Computed values

According to DD-PBE0 on HSE06 geometries, Mg at the Si position in 3C-SiC (space group F4̄3m) (3C polytype, charge +1, spin 3/2, about Td symmetry, nucleus: Si with 4 C at 1.88 to 1.89 Å, 3.58 Å from the atom with the most spin, mean of 6 alike) (remark: the isotropic part lacks core polarization) has a ²⁹Si isotropic hyperfine coupling constant of 0.61 MHz and an anisotropic ²⁹Si hyperfine constant b (A∥ = a + 2b) of -0.11 MHz.